DFT results

* orthorhombic Y2RhSi3 (Fmmm, orthorhombic): r²SCAN dNN(Rh–Si) 2.33 Å, dNN(Y–Si) 3.09 Å
* Mg4AuSn3 (P4/mmm): r²SCAN Fermi-level DOS projected onto Au 5d orbitals (per eV per Au atom) 0.048, Fermi-level DOS projected onto Sn 5s orbitals (per eV per Sn atom) 0.072, Fermi-level DOS projected onto Sn 5p orbitals (per eV per Sn atom) 0.43
* monoclinic Sr13Si14O (C2/m, monoclinic): r²SCAN formation enthalpy -0.70 eV per atom
* triclinic La5CoRe3O16 (P-1, triclinic): r2SCAN+U shifted to the HSE06 gap calculated excess of the optical onset over the energy gap 0.14 eV, photon energy hν at the 10 per micron onset of direct absorption 2.12 eV, direct-transition absorption coefficient α(589 nm) 8.1 per μm, limiting efficiency of a 0.5-micrometre-thick solar cell based on the direct absorption spectrum 26.9 %
* SrMgAu2 (Pnma): r²SCAN reflectance at 450 nm 55 %, reflectance at 550 nm 62 %, reflectance at 633 nm 67 %, reflectance at 650 nm 67 %
* orthorhombic Ca5Pd6In (Immm, orthorhombic): r²SCAN bare intraband plasma frequency ħω_p 4.29 eV, smallest eigenvalue of the unscreened plasma frequency tensor 4.09 eV, first (lowest) plasmon energy 10.13 eV, LSPR quality factor −ε′/ε″ (λ = 633 nm) 1.2, αs (opaque sample) 30 %, daylight transmission at 10 nm thickness 48 %
* MgZnGa4 (Pmmm): r²SCAN mean atomic volume 17.5 Å3/atom
* tetragonal CoPa2MoO8 (I-4, tetragonal): r2SCAN+U formation enthalpy -3.01 eV per atom
* orthorhombic NiIr5 (Cmmm, orthorhombic): r²SCAN imaginary part of the interband dielectric function at 0.5 eV 203, imaginary part of the interband dielectric function at 0.75 eV 151, imaginary part of the interband dielectric function at 1 eV 88, imaginary part of the interband dielectric function at 1.25 eV 63, imaginary part of the interband dielectric function at 1.5 eV 51, imaginary part of the interband dielectric function at 2 eV 37
* TlWH2Cl8 (P-1): HSE calculated electronic band gap 1.16 eV
* rhombohedral PbCd2NpO6 (R3, rhombohedral): r2SCAN shifted to the HSE06 gap photon energy hν at the 1 per micron onset of direct absorption 2.99 eV, calculated excess of the optical onset over the energy gap 0.08 eV, photon energy hν at the 10 per micron onset of direct absorption 3.14 eV, direct-transition absorption coefficient α(589 nm) 0.00 per μm, limiting efficiency of a 0.5-micrometre-thick solar cell based on the direct absorption spectrum 4.6 %
* hexagonal LaMg3 (P6_3/mmc, hexagonal): r²SCAN nearest-neighbour spacing d(Mg–Mg) 3.25 Å, dNN(La–Mg) 3.37 Å
* orthorhombic CsTlCdF6 (Imma, orthorhombic): r²SCAN zz component of the Cd electric-field-gradient tensor in its principal axis system -8.02 ×10²¹ V/m², EFG asymmetry parameter η at the Cd site 0.47
* monoclinic CuMn2Cl6 (C2/m, monoclinic): r2SCAN+U+rVV10 mean atomic volume 22.2 Å3/atom
* tetragonal Pb2UF8 (I4/mmm, tetragonal): r2SCAN+U mean atomic volume 18.1 Å3/atom
* Sc2Co12As7 (P-6): r²SCAN per-atom electron population of the occupied Sc(3d) states 2.0, DOS-weighted average of E − EF over occupied Sc 3d states -2.58 eV, per-atom electron population of the occupied Co(3d) states 7.9, DOS-weighted average of E − EF over occupied Co 3d states -2.12 eV, per-atom electron population of the occupied As(4s) states 1.6, DOS-weighted average of E − EF over occupied As 4s states -12.80 eV
* orthorhombic SrLaCuS3 (Cmcm, orthorhombic): r²SCAN calculated volume deformation potential of the minimum direct band gap -0.32 eV, inverse volume compressibility 51.1 GPa
* Y4Sc3Rh2 (C2/m): r²SCAN mean atomic volume 25.7 Å3/atom
* monoclinic Mg3NiSi3 (C2/m, monoclinic): r²SCAN dNN(Ni–Si) 2.31 Å, nearest-neighbour spacing d(Si–Si) 2.38 Å, dNN(Mg–Si) 2.68 Å, dNN(Mg–Ni) 2.73 Å
* triclinic Li3Ta3TeO12 (P1, triclinic): r²SCAN per-atom electron population of the occupied O(2p) states 5.0, mean energy of the filled oxygen 2p states measured from the valence band edge -2.10 eV
* rhombohedral Sr2Pt6AlB (R-3m, rhombohedral): r²SCAN formation enthalpy -0.83 eV per atom
* triclinic C19H15NO2S (P-1, triclinic): r2SCAN+rVV10 electron effective mass m* 11.00 mₑ
* tetragonal TbIrSi3 (I4mm, tetragonal): r²SCAN shear modulus 66.4 GPa, elastic modulus 172 GPa, Poisson ratio (ν) 0.29, ρ_calc 8.48 g/cm³, inverse volume compressibility 139 GPa, elastic anisotropy (universal index) 0.06
* V10Ge6B (P-31m): r²SCAN average volume of vanadium atoms by Bader partitioning 10.6 Å^3, average volume of germanium atoms by Bader partitioning 17.8 Å^3, average volume of boron atoms by Bader partitioning 11.8 Å^3
* Hf4GeC2 (Cmcm): r²SCAN DOS-weighted average of E − EF over occupied C 2p states -3.36 eV
* monoclinic CaZrGeO5 (C2/c, monoclinic): r²SCAN electron effective mass m* 0.57 mₑ
* tetragonal Ga2Se5 (I4/m, tetragonal): r2SCAN+rVV10 shifted to the HSE06 gap refractive index at 589 nm (E ⊥ c) 4.13, refractive index along the c axis at 589 nm 2.91
* trigonal Rb3Ag2CaCl9 (P-3m1, trigonal): r2SCAN+rVV10 worst-axis ρ0λ 213 ×10⁻¹⁶ Ω m²
* monoclinic Li3CeNp2Se6 (C2/m, monoclinic): r²SCAN electron effective mass along the a axis 0.36 mₑ, out-of-plane (⊥ ab) electron effective mass m* 0.60 mₑ, effective mass of electrons along the crystallographic b axis 0.67 mₑ
* cubic Rb4NaMg3F12 (Im-3m, cubic): r²SCAN zz component of the Rb electric-field-gradient tensor in its principal axis system 0.18 ×10²¹ V/m², EFG asymmetry parameter η at the Rb site 0.00, magnitude of e²qQ/h at the Rb site 0.568 MHz, highest nuclear quadrupole resonance frequency of rubidium 0.284 MHz, zz component of the Na electric-field-gradient tensor in its principal axis system 0.00 ×10²¹ V/m², zz component of the Mg electric-field-gradient tensor in its principal axis system -2.30 ×10²¹ V/m²
* tetragonal MgZnMn4S8 (I-4m2, tetragonal): r²SCAN net spin moment 0.00 Bohr magnetons per atom
* triclinic C7H4O2ClF (P-1, triclinic): r2SCAN+rVV10 bulk modulus K 16 GPa